Simulation summary

monoclinic BaSrCaIn2Sb4 (space group #11), 2 + 2 superlattice | rMS-RPBEl | density of states within about 0.4 eV of the Fermi level: 0.217 states/eV per atom
orthorhombic LiAuS (space group #63) | PBEsol | electron effective mass: 0.43 electron masses
tetragonal CuBS2 (space group #122) | r2SCAN | onset of strong absorption (10 per μm): 3.231 eV | reflectance at 589 nm: 25.71 % | refractive index at 589 nm: 3.057 | extinction coefficient at 589 nm: 0.000 | refractive index at 193 nm: 2.336 | extinction coefficient at 193 nm: 1.017
Mg3ZnSe2S2 (space group Pm), 2 + 2 superlattice | evGW@r2SCAN | calculated band gap: 4.43 eV
hexagonal ordered AgAl0.5Ga0.5O2 (space group #187), 2 + 2 superlattice | LDA (remark: doubtful: it includes the strain energy of another functional's geometry) | formation energy: -1.86 eV per atom
orthorhombic CdTiAlGa (space group #47), 1 + 1 superlattice | r2SCAN | density: 6.398 g/cm³ | mean distance to the nearest neighbour: 2.847 Å | lattice constant a: 3.973 Å | lattice constant b: 4.080 Å | lattice constant c: 4.115 Å | mean distance from Ga to its 12 nearest neighbours: 2.868 Å
rhombohedral MoO2 (space group #160) | r2SCAN+rVV10 | onset of strong absorption (10 per μm): 2.028 eV | reflectance at 589 nm: 34.53 % | refractive index at 589 nm: 3.767 | extinction coefficient at 589 nm: 0.539 | refractive index at 193 nm: 2.915 | extinction coefficient at 193 nm: 0.782
orthorhombic W2BC2 (space group #44) | PET-MAD-S 1.6 (machine-learned potential) | formation energy: 0.39 eV per atom
trigonal PdPtNi6 (space group #164), 2 + 2 superlattice | EAM (force field) | volume: 11.7 Å³ per atom
V2Ru3Ir3 (space group R-3m), 2 + 2 superlattice | HSE06 | calculated band gap: 0.00 eV
tetragonal CaMnAsH (space group #129) | PBEsol | lattice constant a: 3.787 Å | lattice constant c: 8.148 Å | density: 4.857 g/cm³ | mean distance to the nearest neighbour: 2.312 Å | mean distance from As to its 4 nearest neighbours: 2.382 Å
Ti6TeS (space group C2/m), 2 + 2 superlattice | HSE06 | volume: 16.5 Å³ per atom